Calculated properties

EuCu8Cd3Ge4Te4Se12 [Pm] by r2SCAN+rVV10 (remark: the magnetic order is undecided) → magnetic moment 0.22 μB per atom
CdGe2O5 [P-1] by the study of doping limits (r2SCAN, against HSE06's band edges) → p-type doping limit above the valence-band top 1.32 eV, n-type doping limit below the conduction-band bottom -0.62 eV
Zr-Rh-Bi compound ZrRh2Bi [I4/mmm] by DFT (PBEsol) → density 12.01 g/cm³, energy above competing phases 168 meV/atom, states at Fermi level 0.90 per eV per atom
Bi4W2TeO15 [C2/c], neutral O vacancy, O-rich by r2SCAN+U → formation energy 1.74 eV